[DFT (PBEsol)] In5GaN6 (indium gallium nitride) (P31m), (10-10) surface plane, 15.6 Å slab: surface energy = 1.48 J/m2
[SevenNet-l3i5 (machine-learned potential)] Si2CGe(11-20) surface (R3m), 5.0 Å slab: surface energy = 0.77 J/m2
[PET-OMat-S (machine-learned potential)] WMoC (tungsten molybdenum carbide) (R3m), (11-20) surface plane, 4.5 Å slab: surface energy = 3.06 J/m2
[RPBE] V2RuCoSi2 (vanadium ruthenium cobalt silicide) (Pmn2_1), (1 0 0) surface plane, 5.5 Å slab (remark: doubtful: it includes the strain energy of another functional's geometry): surface energy = 2.52 J/m2
[PW91] W3Mo2 (Fmmm), (010) surface, 9.0 Å film (remark: doubtful: it includes the strain energy of another functional's geometry): surface energy = 3.04 J/m2
[DFT (PBE)] PbS2 (I4/mcm), (100) surface, 6.1 Å film (remark: doubtful: it includes the strain energy of another functional's geometry): surface energy = 0.33 J/m2
[DFT (PBEsol)] K2MgCl4 (potassium magnesium chloride) (I4/mmm), (1 0 0) surface plane, 12.3 Å slab: surface energy = 0.20 J/m2
[PET-OMat-S (machine-learned potential)] Ti-W-Ni compound TiWNi4 (C2/m), (1 0 0) surface plane, 15.4 Å slab: surface energy = 2.44 J/m2
[AM05] Cu-Ni compound Cu3Ni (Pm-3m), (1 1 1) surface plane, 6.1 Å slab: surface energy = 2.18 J/m2
[MACE-MPA-0 (machine-learned potential)] In (indium) (P6_3/mmc), (10-10) surface plane, 11.6 Å slab: surface energy = 0.31 J/m2; vs measured: In (I4/mmm): mean surface energy = 0.6 J/m²
[MEAM (force field)] L12 CuNi3(1 1 1) surface, 6.0 Å slab: surface energy = 1.45 J/m2
[PBEsol+D3] Cd2HgSeTe2(11-20) surface (P3m1), 9.0 Å slab (remark: doubtful: it includes the strain energy of another functional's geometry): surface energy = 0.36 J/m2
[r2SCAN meta-GGA] B2 ruthenium aluminide(1 1 0) surface, 10.5 Å slab (remark: doubtful: it includes the strain energy of another functional's geometry): surface energy = 2.43 J/m2
[PET-MAD-S 1.6 (machine-learned potential)] ZrTiN (Cmmm), (100) surface, 3.5 Å film: surface energy = 2.17 J/m2
[DFT-LDA] Cr3Se4 (C2/m), (001) surface, 16.8 Å film (remark: doubtful: it includes the strain energy of another functional's geometry): surface energy = 1.43 J/m2
[PBEsol+U] BaSrTiSnO6(1 0 0) surface (I-4), 11.3 Å slab (remark: doubtful: it includes the strain energy of another functional's geometry): surface energy = 1.27 J/m2